First-principles data

compound  space group  case  theory  highest zone-centre mode wavenumber from an ML force field neglecting LO/TO splitting [cm^-1]  phonon ω_min over cell-doubling q (ML potential, < 0 if imaginary) [cm^-1]  highest phonon frequency from a machine-learned interatomic potential [cm^-1]  average phonon frequency from a machine-learning interatomic potential [cm^-1]  MLIP ratio of the top to the bottom of the first phonon gap (1 if gapless)  zero-point vibrational energy (ZPVE) from a machine-learning interatomic potential [meV/atom]
ThPb5K3F17  Pm  element: F  PET-MAD, harmonic, on a structure that the potential relaxed and DFT didn't  453  11  460  180  1.15  33.5